Simulation summary

LAK ΔSCF on r2SCAN geometries gives an O atom (neighbours In at 2.13 Å (which has 5 O), In at 2.16 Å (5 O), In at 2.20 Å (6 O), In at 2.42 Å (6 O); 3.38 Å from the defect) at an O vacancy holding two H (charge 0; as two H on metals; the missing O was bonded to 2 In and 1 Zn; nearest metals Zn at 2.0 Å, In at 2.2 Å, In at 2.5 Å, Zn at 2.7 Å and In at 3.5 Å) in amorphous In-Zn oxide (In:Zn = 5:1) (remark: not checked against measurements; a learned potential made the glass; includes a lasting rearrangement of the glass) an O 1s chemical shift in binding energy, referenced to the average of all O sites in the defect-free film of -0.10 eV.

r2SCAN ΔSCF gives an O atom (neighbours In at 2.12 Å (which has 6 O), In at 2.18 Å (6 O), In at 2.27 Å (6 O), In at 2.45 Å (6 O)) in amorphous In-Zn mixed oxide with a molar In-to-Zn ratio of 1:1 (pristine structure from quench run 5) (remark: not checked against measurements; a learned potential made the glass) an O 1s chemical shift in binding energy, referenced to the average of all O sites in the defect-free film of 0.09 eV.

HSE06 ΔSCF on r2SCAN geometries predicts that a defect pair of Zr-site Ti and the O self-interstitial in monoclinic zirconia in P2<sub>1</sub>/c, #14 (charge -2, atom: O with 3 Zr at 2.07 to 2.20 Å and 5 O at 2.38 to 2.63 Å, part of the defect) (remark: such values missed their lab check) has an O 1s core-level binding energy shift relative to the average over O sites in the perfect crystal of -1.36 eV.

LAK ΔSCF on r2SCAN geometries gives an O atom (bonded to 4 Hf at 2.11 to 2.32 Å; 2.5 Å from the defect's centre; 3.5 Å into the amorphous HfO2 from the electrode's outer plane) at H on O's site (1.3 Å outside the electrode's outer plane) in a stack of amorphous HfO2 between W(110) electrodes with 6.2 more O per nm² (remark: atoms' shifts narrowly missed their lab check; one small model of the interface; the stack has a lower, rebuilt form) an O 1s CLS vs. the same atom with the defect absent of 0.11 eV.

r2SCAN ΔSCF predicts that an O atom (of a hydroxyl; neighbours Ga at 1.98 Å (which has 5 O), In at 2.29 Å (6 O); H at 0.966 Å; 0.97 Å from the defect) at interstitial H (charge -1; as a hydroxyl; nearest metals Ga at 2.4 Å, Ga at 2.4 Å, Ga at 2.5 Å, In at 2.6 Å and Ga at 2.8 Å) in amorphous In-Ga-Zn oxide (In:Ga:Zn = 1:4:1) (remark: a learned potential made the glass; metals trap two of the electrons, and in HSE06 such forms are almost never as stable as charge +1; includes a lasting rearrangement of the glass; without the cell's charged background, about 0.2 eV higher per unit of positive charge) has an O 1s chemical shift in binding energy, referenced to the average of all O sites in the defect-free film of 0.74 eV.

r2SCAN ΔSCF on HSE06 geometries predicts that an O atom (bonded to 1 H at 1.03 Å and 2 Si at 1.72 to 1.74 Å; bonded to the added H; 3.4 Å into the amorphous SiO2 from the interface) at interstitial H (charge +1; 4.1 Å into the amorphous SiO2 from the interface) in a stack of SiO<sub>2</sub> on InGaZnO<sub>4</sub> (both amorphous) (remark: atoms' shifts narrowly missed their lab check; one small model of the interface; includes this model's interface dipole) has an O 1s CLS vs. mean BE inside defect-free a-InGaZnO<sub>4</sub> of 4.65 eV.

PBEsol ΔSCF on r2SCAN geometries predicts that an O atom (bonded to 3 Al at 1.75 to 1.80 Å; 2.6 Å from the defect's centre; 4.3 Å into the amorphous Al2O3 from the electrode's outer plane) at interstitial F (2.0 Å into the amorphous Al2O3 from the electrode's outer plane) in a stack of amorphous Al2O3 between TaN(001) electrodes with 4.8 more O per nm² (remark: atoms' shifts narrowly missed their lab check; one small model of the interface; the stack has a lower, rebuilt form; the shift's zero is unsure by a few tenths of an eV) has an E<sub>B</sub>(O 1s) − ⟨E<sub>B</sub>⟩(O 1s in defect-free amorphous Al<sub>2</sub>O<sub>3</sub>, 3–5.5 Å from the metal) of 0.60 eV, an initial-state term of ΔE<sub>B</sub>(O 1s) relative to the mean E<sub>B</sub> at 3–5.5 Å from the metal in defect-free amorphous Al<sub>2</sub>O<sub>3</sub> of 0.36 eV and a final-state binding-energy shift ΔE<sub>final</sub> of O 1s w.r.t. the site average in pristine a-Al<sub>2</sub>O<sub>3</sub> at a distance of 3 to 5.5 Å from the metal of 0.24 eV.

r2SCAN ΔSCF on r2SCAN+rVV10 geometries gives a surface O atom (bonded to 3 La, and to Al of the adsorbate; 0.4 Å below the adsorbate-free surface's top heavy atom) beside the adsorbed product of the step O-H* + O-AlMe2* → (O)2AlMe* + CH4 (earlier: AlMe3 monomer binds at O-H and loses Me as CH4) on hydroxyl-terminated hexagonal La<sub>2</sub>O<sub>3</sub>(0001) with a surface OH density of 10.0 nm⁻² (adsorption density 0.83 nm⁻²) (remark: its lab check passed, but had no case like this; one of several forms of this termination; the surface is metastable, as it has a lower form; the substrate's O line converged slowly; the product may have lower forms; a little less sure, as it converged slowly) an O 1s BE shift from the substrate signal of 0.59 eV and a relaxation contribution to the O 1s chemical shift with respect to the substrate peak of 0.56 eV.

PBEsol ΔSCF on r2SCAN geometries predicts that a defect pair of a Si-on-Hf antisite defect and a Si-on-Hf antisite defect in hafnium silicate (HfSiO<sub>4</sub>) in I4<sub>1</sub>/amd, #141 (charge 0, atom: O with 1 Si at 1.60 Å and 1 Hf at 2.10 Å, 2.7 Å from the defect) (remark: such values missed their lab check) has an O 1s core-level shift relative to the perfect crystal of -1.25 eV.

r2SCAN ΔSCF predicts that an O atom (neighbours Ga at 1.92 Å (which has 3 O), Zn at 1.93 Å (4 O), In at 2.17 Å (6 O), In at 2.50 Å (4 O); 2.44 Å from the defect) at an O vacancy holding one H (charge -1; as H on metal; the missing O was bonded to 2 In and 2 Ga; nearest metals In at 1.6 Å, In at 2.1 Å, Ga at 2.2 Å, Ga at 2.3 Å and Zn at 3.4 Å) in amorphous 2:3:1 indium-gallium-zinc oxide (remark: not checked against measurements; a learned potential made the glass; metals trap two of the electrons, and in HSE06 such forms are almost never as stable as charge +1; without the cell's charged background, about 0.2 eV higher per unit of positive charge) has an O 1s chemical shift in binding energy, referenced to the average of all O sites in the defect-free film of -0.09 eV.

LAK ΔSCF on r2SCAN geometries predicts that an O atom (neighbours Ga at 1.84 Å (which has 4 O), Zn at 1.98 Å (4 O), Zn at 2.01 Å (3 O); 2.67 Å from the defect) at an O vacancy holding two H (charge 0; as two H on metals; the missing O was bonded to 1 Ga and 2 Zn; nearest metals Ga at 1.8 Å, Zn at 2.0 Å, Zn at 2.1 Å, Zn at 2.8 Å and Zn at 3.7 Å) in amorphous Ga-Zn oxide (Ga:Zn = 1:1) (remark: not checked against measurements; a learned potential made the glass) has an O 1s chemical shift in binding energy, referenced to the average of all O sites in the defect-free film of -0.17 eV.

HSE06 ΔSCF on r2SCAN geometries gives an O atom (neighbours Ga at 1.94 Å (which has 4 O), Zn at 1.97 Å (4 O), Zn at 2.06 Å (4 O), Zn at 2.13 Å (4 O); 2.93 Å from the defect) at an O vacancy holding one H (charge +1; as H on metal; the missing O was bonded to 1 Ga and 2 Zn; nearest metals Ga at 1.8 Å, Zn at 2.1 Å, Zn at 2.8 Å, Zn at 3.2 Å and Zn at 3.3 Å) in amorphous In-Ga-Zn oxide (In:Ga:Zn = 1:1:4) (remark: not checked against measurements; a learned potential made the glass; without the cell's charged background, about 0.2 eV higher per unit of positive charge) an O 1s chemical shift in binding energy, referenced to the average of all O sites in the defect-free film of 0.42 eV.

HSE06 ΔSCF on r2SCAN geometries predicts that a defect pair of Hf-site Mg and Cu at an interstitial site in monoclinic hafnium oxide (charge +1, atom: O with 1 Cu at 1.82 Å, 2 Hf at 2.16 to 2.23 Å and 1 Mg at 2.24 Å, 1.8 Å from the defect) (remark: such values missed their lab check) has a ΔE<sub>B</sub>(O 1s) relative to the same site in the perfect lattice of 0.80 eV and an O 1s core-level binding energy shift relative to the average over O sites in the perfect crystal of 0.54 eV.

HSE06 ΔSCF on r2SCAN geometries gives an O atom (of a hydroxyl; neighbours Zn at 2.01 Å (which has 4 O), Zn at 2.03 Å (3 O), Zn at 2.06 Å (4 O); H at 0.980 Å; 0.98 Å from the defect) at interstitial H (charge -1; as a hydroxyl; nearest metals Zn at 2.4 Å, Zn at 2.5 Å, Zn at 2.5 Å, Zn at 2.6 Å and Ga at 2.8 Å) in amorphous Ga-Zn mixed oxide with a molar Ga-to-Zn ratio of 1:5 (remark: a learned potential made the glass; metals trap two of the electrons, and in HSE06 such forms are almost never as stable as charge +1; includes a lasting rearrangement of the glass; without the cell's charged background, about 0.2 eV higher per unit of positive charge) an O 1s chemical shift in binding energy, referenced to the average of all O sites in the defect-free film of 1.42 eV.

RPBE ΔSCF on r2SCAN+rVV10 geometries predicts that an O atom (bonded to 3 Al of the surface) of reacted CO2 (split into O (on Al) and CO (on Al)) on bare Al(111) slab (adsorption density 0.91 nm⁻²) (remark: not checked against measurements; other products may be lower) has an O 1s BE shift (after adding the work function of the surface without adsorbates, reference: O attached to C in CO<sub>2</sub> vapor) of -6.47 eV.

HSE06 ΔSCF predicts that an O atom (bonded to 1 Si at 1.64 Å and 2 Zr at 2.13 to 2.23 Å; 4.9 Å from the defect's centre; 0.1 Å into the amorphous ZrO2 from the interface) at an O vacancy (charge +1; spin moment 1 μB; 2.8 Å into the amorphous ZrO2 from the interface) in a stack of ZrO<sub>2</sub> on SiO<sub>2</sub> (both amorphous) (remark: atoms' shifts narrowly missed their lab check; one small model of the interface; the mean of any spin-split line; includes a wider rearrangement of the stack; atoms move off their sites) has an O 1s CLS vs. mean BE inside defect-free a-ZrO<sub>2</sub> of 1.01 eV.

LAK ΔSCF on r2SCAN geometries predicts that an O atom (of a hydroxyl; neighbours In at 2.06 Å (which has 6 O), In at 2.42 Å (5 O); H at 0.983 Å; 0.98 Å from the defect) at interstitial H (charge +1; as a hydroxyl; nearest metals Ga at 2.4 Å, In at 2.6 Å, Zn at 2.9 Å, In at 3.1 Å and In at 3.2 Å) in amorphous In-Ga-Zn oxide (In:Ga:Zn = 5:1:6) (remark: a learned potential made the glass; without the cell's charged background, about 0.2 eV higher per unit of positive charge) has an O 1s chemical shift in binding energy, referenced to the average of all O sites in the defect-free film of 1.07 eV.

LAK ΔSCF on r2SCAN geometries predicts that an O atom (of a hydroxyl; neighbours Zn at 2.01 Å (which has 4 O), In at 2.24 Å (4 O); H at 0.977 Å; 0.98 Å from the defect) at interstitial H (charge -1; as a hydroxyl; nearest metals Zn at 2.5 Å, In at 2.7 Å, Zn at 2.7 Å, Zn at 2.8 Å and In at 3.1 Å) in amorphous In-Ga-Zn oxide (In:Ga:Zn = 2:1:3) (remark: a learned potential made the glass; metals trap two of the electrons, and in HSE06 such forms are almost never as stable as charge +1; includes a lasting rearrangement of the glass; without the cell's charged background, about 0.2 eV higher per unit of positive charge) has an O 1s chemical shift in binding energy, referenced to the average of all O sites in the defect-free film of 0.80 eV.

r2SCAN ΔSCF predicts that an O atom (neighbours Ga at 1.82 Å (which has 4 O), Ga at 1.85 Å (4 O), In at 2.15 Å (5 O); 3.75 Å from the defect) at an O vacancy (charge +2; the missing O was bonded to 1 In, 1 Ga and 2 Zn; nearest metals Zn at 1.9 Å, Ga at 2.2 Å, In at 2.6 Å, Zn at 2.7 Å and Zn at 3.0 Å) in amorphous InGaZnO4 of low density (4.75 g/cm³) (remark: not checked against measurements; a learned potential made the glass; includes a lasting rearrangement of the glass; without the cell's charged background, about 0.2 eV higher per unit of positive charge) has an O 1s chemical shift in binding energy, referenced to the average of all O sites in the defect-free film of 0.24 eV.

r2SCAN ΔSCF gives La on Hf's site next to La on Zr's site in HfZrO4 in Pc (polar orthorhombic phase, Hf and Zr in alternate (001) planes, charge 0, atom: O with 1 Hf at 2.06 Å, 1 Zr at 2.06 Å and 2 La at 2.42 to 2.43 Å, 2.4 Å from the defect) (remark: such values missed their lab check) a ΔE<sub>B</sub>(O 1s) relative to the same site in the perfect lattice of -0.45 eV, an O 1s core-level binding energy shift relative to the average over O sites in the perfect crystal of -0.22 eV, an initial-state component of the oxygen 1s XPS chemical shift, referenced to the same crystallographic site in the defect-free host of -0.43 eV and a final-state relaxation contribution to the O 1s BE shift from the perfect-lattice value at the same site of -0.02 eV.

HSE06 ΔSCF on r2SCAN geometries predicts that a defect pair of an As-on-Ga antisite defect and As-site O in ZB gallium arsenide (charge -1, atom: O with 2 Ga at 1.89 Å, part of the defect) (remark: such values missed their lab check; one k-point can split like atoms by about 0.3 eV) has an O 1s BE shift referenced to the oxygen-on-arsenic defect with charge +1 of -1.56 eV.

r2SCAN ΔSCF on HSE06 geometries gives an O atom (bonded to 3 Zr at 1.94 to 2.27 Å; 2.5 Å from the defect's centre; 3.4 Å into the amorphous ZrO2 from the SiO2/ZrO2 interface nearest the channel's lower face) at interstitial O (charge -2; 3.2 Å into the amorphous ZrO2 from the SiO2/ZrO2 interface nearest the channel's lower face) in a stack of ZrO2/SiO2 on Si(001) (remark: atoms' shifts narrowly missed their lab check; one small model of the interface; includes a wider rearrangement of the stack; without the defect, a final state kept from drawing electrons into an empty level) an O 1s CLS vs. the same atom with the defect absent of -0.55 eV.

HSE06 ΔSCF on r2SCAN geometries gives an O atom (of a hydroxyl; neighbours In at 2.11 Å (which has 6 O), Zn at 2.13 Å (5 O); H at 1.008 Å; 1.01 Å from the defect) at interstitial H (charge +1; as a hydroxyl; nearest metals In at 2.5 Å, In at 2.6 Å, Zn at 2.6 Å, In at 2.7 Å and Zn at 2.7 Å) in amorphous 5:1:3 indium-gallium-zinc oxide (remark: a learned potential made the glass; without the cell's charged background, about 0.2 eV higher per unit of positive charge) an O 1s chemical shift in binding energy, referenced to the average of all O sites in the defect-free film of 1.12 eV.

r2SCAN ΔSCF on HSE06 geometries gives an O atom (bonded to 1 Si at 1.60 Å and 1 Al at 1.68 Å with an angle of 121°; bonded to the added Al; 4.3 Å into the amorphous SiO2 from the interface) at a Si dangling bond (backed by three O) with Al in place of the Si (charge 0; 3.2 Å into the amorphous SiO2 from the interface) in a stack of SiO<sub>2</sub>/Si(001) stack (remark: atoms' shifts narrowly missed their lab check; one small model of the interface) an O 1s CLS vs. mean BE inside defect-free a-SiO<sub>2</sub> of -0.75 eV.

RPBE ΔSCF on r2SCAN+rVV10 geometries predicts that an O atom (bonded to H and C, and to Cu of the surface; donating an H bond to O) of intact adsorbed hexafluoroacetylacetone (enol) on bare Cu(100) (coverage 0.99 per nm²) (remark: not checked against measurements) has a core-level O 1s binding-energy shift (relative to O bonded to H and C in gaseous Hhfac, after adding the adsorbate-free surface's work function) of -3.40 eV.

HSE06 ΔSCF on r2SCAN+rVV10 geometries gives an O atom (in CHO2; bonded to C, and to 2 Y of the surface) of reacted HCOOH (split into CHO2 (on Y) and H (on O)) on hydroxylated (111) surface of bixbyite-type Y<sub>2</sub>O<sub>3</sub> with a bridging OH coverage of 3.1 nm⁻² (adsorption density 0.52 nm⁻²) (remark: not checked against measurements; other products may be lower) an O 1s core-level shift (CLS) from the line of O bound to C in gas-phase HCOOH of -2.82 eV.

HSE06 ΔSCF gives an O atom (bonded to 2 Si at 1.64 Å with an angle of 123°; 2.7 Å from the defect's centre; 3.6 Å into the amorphous SiO2 from the interface) at a Si dangling bond (backed by three O) with added OH (charge 0; 4.5 Å into the amorphous SiO2 from the interface) in a stack of SiO2 on Si0.75Ge0.25(110) strained to Si (remark: atoms' shifts narrowly missed their lab check; one small model of the interface) an O 1s CLS vs. the same atom with the defect absent of 0.35 eV.

r2SCAN ΔSCF gives an O atom (bonded to 2 Ti at 2.02 Å and 2 Zr at 2.08 to 2.80 Å; 2.3 Å from the defect's centre; 1.4 Å outside the electrode's outer plane that the polarization points away from) at interstitial F (2.1 Å into the orthorhombic Hf0.5Zr0.5O2 from the electrode's outer plane that the polarization points away from) in a stack of TiN(111)/o-Hf<sub>0.5</sub>Zr<sub>0.5</sub>O<sub>2</sub>/TiN(111) capacitor with 5.6 excess O atoms/nm² (remark: atoms' shifts narrowly missed their lab check; one small model of the interface; the oxide has a head-to-head domain wall) an O 1s CLS vs. the same atom with the defect absent of -0.72 eV.

r2SCAN ΔSCF gives an O atom (of a hydroxyl; neighbours Zn at 1.99 Å (which has 4 O), Zn at 2.15 Å (4 O), Zn at 2.18 Å (5 O); H at 0.997 Å; 1.0 Å from the defect) at interstitial H (charge +1; as a hydroxyl; nearest metals Zn at 2.2 Å, Zn at 2.4 Å, Zn at 2.6 Å, Zn at 2.7 Å and In at 2.8 Å) in amorphous In-Zn mixed oxide with a molar In-to-Zn ratio of 1:5 (remark: a learned potential made the glass; without the cell's charged background, about 0.2 eV higher per unit of positive charge) an O 1s chemical shift in binding energy, referenced to the average of all O sites in the defect-free film of 1.32 eV.

r2SCAN ΔSCF on r2SCAN+rVV10 geometries gives an O atom (in HO2; bonded to H and O) of the adsorbed product of the step OH* + H2O2 → OOH* + H2O on hydroxylated β-Ga2O3(010), with 5.8 terminal OH and 5.8 bridging OH per nm² (coverage 0.73 per nm²) (remark: not checked against measurements; the product may have lower forms; less sure, as electrons probably drifted into a level that the hole pulls down) a chemical shift ΔE<sub>b</sub> of the O 1s photoelectron line, referred to O attached to H and a second O in gas-phase H<sub>2</sub>O<sub>2</sub> of -2.13 eV and a final-state screening contribution to the O 1s XPS shift with respect to O bonded to H and O in gas-phase H<sub>2</sub>O<sub>2</sub> of -2.19 eV.

PBEsol ΔSCF on r2SCAN geometries gives an O atom (bonded to 3 Al at 1.73 to 1.82 Å; 2.7 Å from the defect's centre; 3.8 Å into the amorphous Al2O3 from the electrode's outer plane) at interstitial O (1.9 Å into the amorphous Al2O3 from the electrode's outer plane) in a stack of amorphous Al2O3 between TiN(001) electrodes (remark: atoms' shifts narrowly missed their lab check; one small model of the interface; the stack has a lower, rebuilt form; includes a wider rearrangement of the stack) an O 1s CLS vs. the same atom with the defect absent of -0.33 eV, an O 1s chemical shift due to initial-state effects, relative to the same atom in the defect-free system of -0.38 eV and a final-state relaxation contribution to the O 1s BE shift vs. the same atom with no defect of 0.05 eV.

r2SCAN ΔSCF on HSE06 geometries gives an O atom (bonded to 3 Zr at 2.09 to 2.21 Å; 2.5 Å from the defect's centre; 2.7 Å into the amorphous ZrO2 from the interface) at an O vacancy (charge -2; 4.2 Å into the amorphous ZrO2 from the interface) in a stack of amorphous ZrO2 on amorphous Al2O3 (remark: atoms' shifts narrowly missed their lab check; one small model of the interface) an O 1s CLS vs. mean BE inside defect-free a-ZrO<sub>2</sub> of -0.59 eV.